First-principles data

(11-20) hcp silver surface [P6_3/mmc], 7.2-Å-thick slab; PBE; calculated band gap: 0.0 eV [measured: bulk Ag (phase not stated): band gap = 0 eV (a metal, no gap)]
ZnMgGeSiO6 [R3]; PBE+D3(BJ); mean electron effective mass: 0.32 electron masses
(11-20) Al3Ga2As4Sb surface [R3m], 4.1-Å-thick slab; optB88-vdW; electron affinity: 3.8 eV
sodium lanthanum oxide, film with its surfaces parallel to the (110) planes, ~8 Å thick, outermost La replaced by Dy; r2SCAN; electron affinity: 1.7 eV
tungstenite (tungsten disulfide) [P6_3/mmc], Ta on the W site (Ta(W)), 1 in every 8 substituted; r2SCAN+D3(BJ); lattice constant a: 3.195 Å; lattice constant c: 12.24 Å; mean distance from the doped site to its 6 nearest neighbours: 2.432 Å; change in volume per atom: 0.424 %
MoSnV2O8 [Immm]; LAK (remark: doubtful: it includes the strain energy of another functional's geometry); formation energy: -2.4 eV per atom
GaAlIn6Te7S [Cm]; MACE-MPA-0 (machine-learned potential); bulk modulus: 19 GPa
CuAg, film with its surfaces parallel to the (001) planes, slab thickness of about 9 Å; PBEsol; work function: 4.6 eV